r²SCAN predicts that interstitial B at the Lomer edge dislocation in C (space group Fd-3m) (Burgers vector 1/2⟨110⟩, line along ⟨110⟩, glide plane (001), core structure: 5/7 ring, one defect per 10.1 Å of line) (remark: not checked against measurements; the crystal between the cell's cores is strongly sheared) has a 0/-1 charge-state transition energy at the dislocation core, referenced to the bulk valence band edge of 1.27 eV, a -1/-2 charge-state transition energy at the dislocation core, referenced to the bulk valence band edge of 3.20 eV, a Fermi level above the bulk VBM at which the defect in the bulk changes between charge states +1 and 0 of 0.69 eV and a Fermi level above the bulk VBM at which the defect in the bulk changes between charge states 0 and -1 of 1.94 eV. HSE06 gives the Cu_i–Si_Hf pair in monoclinic hafnium(IV) oxide (space group P2_1/c, monoclinic) (charge +2, spin 1/2, about C1 symmetry, nucleus: Hf with 7 O at 2.08 to 2.21 Å and 1 Cu at 2.74 Å, 2.74 Å from the atom with the most spin) (remark: hardly checked against measurements for such a metal; the isotropic part lacks core polarization) a ¹⁷⁷Hf HFC principal value Aii (lowest in magnitude) of -3.29 MHz, an intermediate-magnitude principal value of the ¹⁷⁷Hf hyperfine tensor of -3.56 MHz and a ¹⁷⁷Hf HFC principal value Aii (greatest in magnitude) of -3.91 MHz.